Calculated properties

[MACE-MPA-0 (machine-learned potential)] Ti4TaRu5 (P4/mmm, tetragonal): lowest zone-centre optic mode frequency (negative when imaginary) = 54.81 cm-1
[DFT-LDA] CaRh2GeP (I4mm, tetragonal), neutral P antisite on the Ge site, 25-atom cell: near-Fermi-level density of states (DOS, window half-width ≈ 0.4 eV) = 0.536 states/eV per atom
[r²SCAN] Ge2Si7C (R3m, rhombohedral), neutral Si monovacancy (site 5 of 7), 30-atom cell, from the pure elements: formation enthalpy = 1.3 eV
[HSE06+D3(BJ)] Mg3Sn5O8 (Pm, monoclinic), neutral Sn monovacancy (site 4 of 5), 32-atom cell: calculated largest spacing between adjacent energy levels near the Fermi level = 1.754 eV, calculated HOMO-LUMO gap = 0.000 eV